CrUO$_{6}$ (P4$_{2}$/mmc), no spin | r²SCAN+U | density: 3.37 g/cm³
Lu$_{3}$RhO$_{6}$ (R3) | HSE06 | calculated band gap: 3.93 eV
Na$_{3}$Cu$_{2}$SbO$_{6}$ (C2/m) | r2SCAN | formation energy: -1.46 eV per atom
GdBiHfO2 (Cmcm) | r2SCAN (remark: the magnetic order is undecided) | magnetic moment: 0.00 μB per atom